Cu2MgSiTe4 in I-42m, #121; r2SCAN+rVV10; atomic volume: 27.4 Å^3/atom
CoPt3Bi8 in P2/m, #10; r2SCAN+rVV10; bulk modulus B: 93 GPa
NbMoS4 in Pm, #6; optB86b-vdW; calculated band-gap energy: 0.00 eV
CuCd2AlSe4 in I-4, #82; r2SCAN meta-GGA; D_calc: 5.25 g cm⁻³; energy above the convex hull of competing phases: 4 meV/atom; cohesion energy: 3.22 eV per atom